Computed values

compound  space group  system  functional  remark  minimum distance from V to its nearest neighbors [Å]
V₂MoO₈  Cmm2, orthorhombic  +2% equibiaxial strain in (001), other strain components zero  r2SCAN meta-GGA  doubtful: two programs disagree under PBEsol  1.580